DFT results

Task: estimate the PBEsol result for Al3InAs4 (P-43m).
Answer: transverse speed of sound in a polycrystal 2.885 km/s and elastic Debye temperature 331.2 K

Q: What does PBEsol give for Mg2CdZnS2O2 (Pm)?
A: The transverse speed of sound in a polycrystal is 2.445 km/s and the elastic Debye temperature is 319.5 K.

Task: estimate the PBEsol result for MgZn4S2O3 (Cm).
Answer: transverse speed of sound in a polycrystal 2.787 km/s and elastic Debye temperature 382.9 K

Task: estimate the GFN1-xTB (tight binding) result for Pb2GeSi9C12 (P3m1).
Answer: transverse speed of sound in a polycrystal 4.806 km/s and elastic Debye temperature 691.0 K

Task: estimate the MACE-MPA-0 (machine-learned potential) result for Cs3RbPt2Cl12 (P-4m2).
Answer: transverse speed of sound in a polycrystal 1.288 km/s and elastic Debye temperature 132.2 K

Q: What does SevenNet-0 (machine-learned potential) give for Al5Cu2Ni3 (C2/m)?
A: The transverse speed of sound in a polycrystal is 2.615 km/s and the elastic Debye temperature is 370.2 K.

Task: estimate the SevenNet-l3i5 (machine-learned potential) result for Mg2Li3NiIn2 (P-4m2).
Answer: transverse speed of sound in a polycrystal 1.993 km/s and elastic Debye temperature 256.1 K

Q: What does PET-OMat-S+D3(BJ) (machine-learned potential) give for CsK2RbI2Br2 (I-4m2)?
A: The transverse speed of sound in a polycrystal is 1.328 km/s and the elastic Debye temperature is 124.1 K.